Simulation summary

crystal	space group	case	theory	remark	result	experiment
Ir2MoTiY	I-4m2, tetragonal	-	DFT (PBEsol)	-	lowest optical phonon at the zone centre (negative if imaginary) 112.7 cm⁻¹	-
ordered ZnS0.75Te0.125Se0.125	Pm, monoclinic	-	Stillinger-Weber (force field)	-	lowest optical phonon at the zone centre (negative if imaginary) 82.74 cm⁻¹	-
Au5Co	Cmmm, orthorhombic	-	PET-OMat-S (machine-learned potential)	not the ground state	lowest optical phonon at the zone centre (negative if imaginary) 59.80 cm⁻¹	-
Pb3SSe2	P-3m1, trigonal	(0001) biaxial strain, ε = -0.75%	DFT (PBEsol)	-	lowest optical phonon at the zone centre (negative if imaginary) 40.58 cm⁻¹	-
NiMoV2	P4/mmm, tetragonal	-	PET-OMat-S (machine-learned potential)	-	lowest optical phonon at the zone centre (negative if imaginary) 116.9 cm⁻¹	-
SiO2	Ia-3d, cubic	(111) biaxial strain, ε = +0.75%	DFT (PBEsol)	-	lowest optical phonon at the zone centre (negative if imaginary) 25.45 cm⁻¹; mean electronic relative permittivity 2.052; long-wavelength refractive index (mean over directions) 1.432; birefringence (extraordinary less ordinary index) -0.004	unstrained SiO2 (amorphous): electronic permittivity 2.098 (extrapolated from visible refractive index, refractive index dispersion); unstrained SiO2 (amorphous, fused silica glass): refractive index 1.458 (at 589 nm); unstrained SiO2 (quartz (amethyst), P3121): size of the birefringence 0.009 (single crystal)
Bi2CN2O2	P6_3/mmc, hexagonal	-	MACE-MPA-0 (machine-learned potential)	-	lowest optical phonon at the zone centre (negative if imaginary) 21.32 cm⁻¹	-
MoZrTi2Se8	C2/m, monoclinic	-	rVV10	-	lowest optical phonon at the zone centre (negative if imaginary) 52.09 cm⁻¹	-